Calculated properties

Q: What does r2SCAN meta-GGA give for Bi12SnO20 [I23]?
A: The incompressibility is 60 GPa.

Q: What does r2SCAN meta-GGA give for WSb2O6 [P21]?
A: The enthalpy of formation is -1.8 eV atom⁻¹.

Q: What does r2SCAN meta-GGA give for tetragonal BaMg4Ag4 [I4/m]?
A: The Re εr at 633 nm wavelength is -11 and the imaginary part of the dielectric constant at a wavelength of 633 nm is 8.5.

Task: estimate the r2SCAN meta-GGA result for MnPd4Bi [C2/m].
Answer: density of states at the Fermi energy including spin-orbit interaction 0.47 per eV per atom